First-principles data

Cu₂ZnIn₂S₅ in Cm / DFT (r2SCAN) / bulk modulus: 74 GPa
Lu₂CdS₄ in Fd3̄m / DFT (r2SCAN) / bulk modulus: 72 GPa
Cu₁₁V₆O₂₆ in P1̄ / DFT (r2SCAN) / bulk modulus: 82 GPa
SrPt₂GaSi in P4/nmm / DFT (r2SCAN) / bulk modulus: 119 GPa
calcium-ferrite-type CaGa₂O₄ in Pnma / DFT (r2SCAN) / bulk modulus: 190 GPa
Mg₃Ag₄Ga₄ in C2/m / DFT (r2SCAN) / bulk modulus: 75 GPa
Y₆MoO₁₂ in R3̄ / DFT (r2SCAN) / bulk modulus: 155 GPa
YPt2Al5 in Immm / DFT (r2SCAN) / bulk modulus: 119 GPa
Fe₃Ni₁₂Ge in P4/mmm / DFT (r2SCAN) / bulk modulus: 211 GPa
MgPd₄Ga₃ in R3̄m / DFT (r2SCAN) / bulk modulus: 140 GPa
Ba2PtIrN2 in Pmmm / DFT (r2SCAN) / bulk modulus: 107 GPa
KGeIO₆ in P312 / DFT (r2SCAN) / bulk modulus: 64 GPa
Sc₂TiAl₉ in P4/mmm / DFT (r2SCAN) / bulk modulus: 101 GPa
Y₃Ir₄P₄ in Immm / DFT (r2SCAN) / bulk modulus: 175 GPa
Ca₂Pd₃ in Immm / DFT (r2SCAN) / bulk modulus: 79 GPa
La₂PdGa₂ in C2/m / DFT (r2SCAN) / bulk modulus: 69 GPa
Pd₅PtAs in P4/mmm / DFT (r2SCAN) / bulk modulus: 181 GPa
Ti2NbIn in P4/mmm / DFT (r2SCAN) / bulk modulus: 107 GPa
Hf₄InAsN₂ in P6̄m2 / DFT (r2SCAN) / bulk modulus: 166 GPa
LaPdGa3 in Cmcm / DFT (r2SCAN) / bulk modulus: 94 GPa
Ti₂Pd₉Sb in P4/mmm / DFT (r2SCAN) / bulk modulus: 182 GPa
Sc₂Al in P6₃/mmc / DFT (r2SCAN) / bulk modulus: 74 GPa
FeB-type ThSi / DFT (r2SCAN) / bulk modulus: 99 GPa
Hf₄Ga₃Al in Pmm2 / DFT (r2SCAN) / bulk modulus: 129 GPa
KNi(CO₃)₂ in R3̄ / r2SCAN+U / bulk modulus: 52 GPa
CaNi₃Cu₂ in P6/mmm / DFT (r2SCAN) / bulk modulus: 126 GPa
V₂Pt₉Ga in P4/mmm / DFT (r2SCAN) / bulk modulus: 249 GPa
SrY₃Al₈ in P3m1 / DFT (r2SCAN) / bulk modulus: 74 GPa
CoCr2Se4 in C2/m / DFT (r2SCAN) / bulk modulus: 67 GPa
MgMnO₃ ilmenite / r2SCAN+U / bulk modulus: 182 GPa
Gd₂TiO₅ in P2₁/c / DFT (r2SCAN) / bulk modulus: 113 GPa
PtGeTe in Pca2₁ / DFT (r2SCAN) / bulk modulus: 119 GPa